DFT results

Be2PdS3 (P-4m2) by phonons at Γ and the response to a field (r2SCAN) -> ε_static as supplied to AMSET 9.2, effective polar-optical-phonon (POP) energy 44 meV
LuSI (Pmmn), temperature: 300, carriers: holes, doping: 19 by phonons at Γ and the response to a field (r2SCAN+rVV10) -> ε_static as supplied to AMSET 9.0, effective polar-optical-phonon (POP) energy 26 meV